crystal, system, method, remark, result
parallel-plate capacitor of wurtzite-type Al₀.₆₇Sc₀.₃₃N(0001) with both W(110) plates grounded, "8 cation planes thick, ordered alloy with zigzag chains of the rarer cation, bcc W strained to fit the film, abrupt single-domain model, with 1/3 N removed for each outermost cation at its top interface, polarized toward the top interface, planes counted from the interface that the polarization points away from", r2SCAN+rVV10, not checked against measurements, out-of-plane polar off-centering of cations relative to anions in cation plane 7 0.51 Å
a shorted capacitor of wurtzite Al0.67Sc0.33N (0001) between Mo(110) electrodes, "8 cation planes thick, ordered alloy with zigzag chains of the rarer cation, bcc Mo strained to fit the film, single domain, with Si in place of all the outermost cations at its top interface, polarized toward the top interface, planes counted from the interface that the polarization points away from", r2SCAN+rVV10, not checked against measurements, out-of-plane polar off-centering of cations relative to anions in cation plane 7 0.54 Å; out-of-plane polar off-centering of cations relative to anions in cation plane 8 0.88 Å
"w-AlN(0001) parallel-plate capacitor (WSi₂(110) plates, shorted, V = 0)", "8 cation planes thick, tetragonal WSi2 strained to fit the film, abrupt single-domain model, polarized from bottom to top, with one N vacancy in the outermost layer at the bottom interface, one per 75 Å², neutral cell, planes counted from the interface that the polarization points away from", r2SCAN+rVV10, not checked against measurements; an electrode reconstructed, out-of-plane polar off-centering of cations relative to anions in cation plane 7 0.60 Å; out-of-plane polar off-centering of cations relative to anions in cation plane 8 0.63 Å
(0001)-oriented wurtzite-type ZnO between Ti(0001) electrodes at zero bias, "8 cation planes thick, hcp Ti strained to fit the film, single domain, planes counted from the interface that the polarization points away from", r2SCAN+rVV10, not checked against measurements; an electrode reconstructed; an interface reacted, out-of-plane polar off-centering of cations relative to anions in cation plane 7 0.71 Å; out-of-plane polar off-centering of cations relative to anions in cation plane 8 -2.66 Å
short-circuited TiN(111)/Hf₀.₅Zr₀.₅O₂(001)/TiN(111) capacitor with a polar Pca2_1 film and Ti-terminated electrodes, "8 cation planes thick, ordered alloy, rock-salt TiN strained to fit the film, abrupt single-domain model, polarization counted from cubic fluorite, with Nb in place of all the outermost cations and 1/2 O added for each outermost cation at its top interface, polarized away from the top interface, planes counted from the interface that the polarization points away from", r2SCAN+rVV10, not checked against measurements; the film became distorted at an interface, out-of-plane polar off-centering of cations relative to anions in cation plane 7 0.15 Å